Computed values

Compound	Case	Method	Remark	ω_harm [cm-1]
α-cristobalite SiO2(101) with 4.9 single silanols per nm²	gain peak (mostly the C-H stretch of CH3 bonded to N) in the infrared difference spectrum (after less before, reacting groups only, field normal to the surface, 20 cm-1 line width) of the step O-HfCl3* + Me2NNH2 → O-HfCl2(NHNMe2)* + HCl (earlier: HfCl4 binds at O-H and loses Cl as HCl), 1.6 nm² cell	r2SCAN+rVV10	such values missed their lab check in r2SCAN+rVV10; the product may have lower forms	3100